Computed values

ionizing collision of an electron with a free CF<sub>3</sub>CH<sub>2</sub>CHF<sub>2</sub> molecule producing CHF<sub>2</sub>CH<sub>2</sub>CF<sub>2</sub> + F⁺ + 2e, parent molecule: 1,1,1,3,3-pentafluoropropane | B2GP-PLYP-D3(BJ)//ωB97X-D3(BJ) (remark: this method's mean absolute error is over its lab check's limit) | thermochemical threshold E<sub>th</sub>(0 K) 22.64 eV
formation of [Al(C<sub>2</sub>O<sub>4</sub>)<sub>2</sub>(H<sub>2</sub>O)<sub>2</sub>]⁻ from [Al(C<sub>2</sub>O<sub>4</sub>)(H<sub>2</sub>O)<sub>4</sub>]⁺ and C<sub>2</sub>O<sub>4</sub>²⁻ in aqueous solution with release of 2 H<sub>2</sub>O, ligand, in any protonation state: oxalate | PBE0-D3(BJ)/SMD//B3LYP-D4 with no outer waters (remark: the same calculation in ωB97M-V/SMD missed its lab check; the method's mean absolute error on like measurements is 8.8 log units) | log10 of the association constant at 25 °C 20.1
Al(CH3)3 on a clean Al(111) slab, molecularly adsorbed at 0.91 per nm² | RPA@PBEsol//r2SCAN+rVV10 (remark: not checked against measurements; counts from the monomer, though the vapour can be largely dimers) | adsorption energy (negative if bound) -0.31 eV
GaMe3 adsorbed on bare amorphous InGaZnO4, molecularly adsorbed at 0.86 per nm² | r2SCAN+rVV10 (remark: one small patch, and a learned potential made the glass; at best metastable, as a reacted form is lower in r2SCAN+rVV10) | min. d(C–Zn), adsorbate C to surface Zn 2.32 angstrom | min. d(Ga–O), adsorbate Ga to surface O 2.00 angstrom | largest-magnitude change in Ga-C bond length on adsorption (signed) 0.116 angstrom
Cu<sub>2</sub>O(100) surface bearing 5.6 bridging OH groups per nm², representing the native oxide of copper, reaction [C6H6N]* + HfCl4 → Cl* + [C6H6N]HfCl3 at a full inhibitor layer of aniline (bound by aniline + OH* → C6H6N* + H2O; 4.2 per nm²), less one molecule per cell,, surface cell area 1.43 nm², p = 10 Pa | transition-state theory on optB88-vdW//r2SCAN+rVV10 (remark: not checked against measurements; a surface atom is drawn up, over an unknown barrier; from a constrained structure, not a true saddle; the products lie above the transition state; with estimated vibrations) | log10(net TOF / s⁻¹) at 150 °C, without competing reactions -2.3 | log10(net TOF / s⁻¹) at 250 °C, without competing reactions 0.5 | log10(net TOF / s⁻¹) at 350 °C, without competing reactions 0.9
surface reaction Al(CH<sub>3</sub>CH(CH<sub>2</sub>)CH<sub>3</sub>)(CH<sub>2</sub>CHCH<sub>2</sub>)(ads) → Al(CH<sub>2</sub>CHCH<sub>2</sub>)(ads) + CH<sub>3</sub>CH(CH<sub>2</sub>)CH<sub>3</sub>(ads) on NiAl(110), Al/Ni-terminated | harmonic transition-state theory on RPBE//rev-vdW-DF2 | log₁₀ of the forward rate constant k<sub>f</sub> (s⁻¹) at 200 °C 4.1 | log₁₀ of the forward rate constant k<sub>f</sub> (s⁻¹) at 300 °C 5.6 | log₁₀ of the forward rate constant k<sub>f</sub> (s⁻¹) at 400 °C 6.6 | log10 of the site-normalized backward rate constant in s⁻¹ at unit coverages, 300 °C 8.9
Al<sub>2</sub>O<sub>3</sub> film on the GaN(0001) substrate, O atom (bonded to 3 Al at 1.75 to 1.97 Å; 2.1 Å from the defect's centre; 3.2 Å into the amorphous Al2O3 from the interface at the Ga face (0001) of GaN) at an O vacancy (charge +2; 3.6 Å into the amorphous Al2O3 from the interface at the Ga face (0001) of GaN) in a stack | HSE06 (remark: one small model of the interface; the glass has partly ordered; includes a wider rearrangement of the stack) | ground-state IAO charge of O -0.89 e
reaction Rh(CH<sub>2</sub>CHCH<sub>2</sub>)(CO)<sub>2</sub>* + H* → Rh(CO)<sub>2</sub>* + CH<sub>3</sub>CHCH<sub>2</sub>* on the Rh(111) surface | harmonic transition-state theory on optB88-vdW//rev-vdW-DF2 (remark: the same calculation in rev-vdW-DF2 missed its lab check on barriers; DFT didn't follow the whole path) | log10 of the forward reaction rate per site in s⁻¹ at unit coverages and 200 °C 0.2 | log10 of the forward reaction rate per site in s⁻¹ at unit coverages and 300 °C 2.4 | log10 of the forward reaction rate per site in s⁻¹ at unit coverages and 400 °C 3.9 | log10 of the site-normalized backward rate constant in s⁻¹ at unit coverages, 300 °C 5.0
a-In–Ga–Zn–O with cation ratio In:Ga:Zn = 2:2:1, O atom (bonded to 2 In and 2 Zn at 1.93 to 2.31 Å), non-defective cell, melt-quench realization 1 | r2SCAN (remark: such values missed their lab check; a learned potential made the glass) | C_Q(¹⁷O) 3.02 MHz | quadrupolar asymmetry 0.11
F_O defect in a-Ga-Zn-O (Ga/Zn = 1/5), 3-fold O site, pre-defect distances 1.80/1.82 Å to Ga and 1.96 Å to Zn | HSE06 (remark: a learned potential made the glass; not checked against measurements; one site in one model; the ion has left its site, so it's more like an interstitial near a neutral vacancy; a lower form of another sort isn't counted) | (1+/1−) level's depth below the conduction band minimum -0.07 eV
gas-phase reaction WCl4 → WCl3 + Cl | PBE0-D3(BJ) | ΔH<sub>r</sub>(T = 298 K) 368.5 kJ/mol | ΔS<sub>rxn</sub> (298 K, 1 bar) 136 J/(mol K)
freestanding (-101)-oriented monoclinic HfO<sub>2</sub> (P21/c) thin film with a thickness of 8 cation layers, 3 × (O → NH) per face per cell, cell area 35 Å² | LDA on r2SCAN+rVV10 geometries (remark: not checked against measurements) | surface formation energy (mean of both faces, relative to the crystal and free NH3 and H2O at 0 K) 2.9 J m⁻² | energy measured from bulk monoclinic (P21/c) and reservoirs of free NH<sub>3</sub> and H<sub>2</sub>O at 0 K 786.6 meV per cation | E<sub>sub</sub> per O replaced by NH (referenced to the clean slab, NH<sub>3</sub> consumed, H<sub>2</sub>O formed, negative if favored) 0.861 eV
LiAg<sub>2</sub>Al (Fm-3m), at the r2SCAN equilibrium geometry | PBEsol + Boltzmann transport with a constant mean free path (remark: the same calculation in r2SCAN missed its lab check) | apparent carrier conc. n<sub>Hall</sub> at 295 K (from magnitude of avg. R<sub>H</sub>) 10.5 ×10²² cm⁻³ | Hall-effect mobility at 295 K per nm of carrier mean free path 0.680 cm2/V·s
the gas-phase reaction SiF2(CH3)2 → SiF2CH2 + CH4 | ωB97M(2)//PBE0-D3(BJ) (remark: not checked against measurements) | ΔH<sub>r</sub>(T = 298 K) 284.0 kJ/mol
InGaZnO<sub>4</sub>:Tl (R3m) at a doping concentration of 7.7×10²⁰ cm⁻³ (6.25% of In replaced), Ga/Zn layer-ordered crystal, periodic neutral dopants, pristine r2SCAN cell, no SOC | LAK on r2SCAN geometries (remark: not checked against measurements) | rms electron–defect scattering matrix element of the dopant multiplied by supercell volume Ω, for q = 0.60 Å⁻¹ at 1.09 eV from the conduction band edge 140 eV Å³
aniline adsorbed on bare Ir(111), coverage 0.98 per nm², intact | r2SCAN+rVV10 | net Bader charge of the adsorbate -0.09 e | change in work function on adsorption (ΔΦ) -1.79 eV